crystal; space group; theory; volume [Å³ per atom]
Pb2AlSbO6; Fm-3m, cubic; r2SCANh; 12
BiCuTeBr2; P3m1, trigonal; HSEsol; 30